Calculated properties

One impact of a neutral 25 eV H atom on a-SiO2 with surface Si–CH3 groups (4.1 nm⁻²) (incident along the normal, on a line that passes 0.98 Å from H 1.2 Å above the top and 1.54 Å from H 1.4 Å above the top, slab at 0 K) was studied in r2SCAN molecular dynamics (remark: not checked against measurements; the error in the total energy is over a tenth of the energy lost; the slab is thin for this impact; one trajectory, not a mean; a learned potential made the glass), where its kinetic energy of the transmitted H equals 23.47 eV and its share of its energy that the transmitted H keeps equals 93.9 %.